Fm-3m SrS(100) on Pa-3 RuSe2(100) by r2SCAN+rVV10 with HSE06 band edges => valence band offset ΔE_v (positive if lower in the substrate) -0.249 eV, conduction band offset ΔE_c (positive if lower in the substrate) 1.94 eV
cubic GaSb(110) on monoclinic ScNbO4(110), coincidence cell 2 by r2SCAN+rVV10 with HSE06 band edges => valence band offset ΔE_v (positive if lower in the substrate) 4.20 eV, conduction band offset ΔE_c (positive if lower in the substrate) -0.324 eV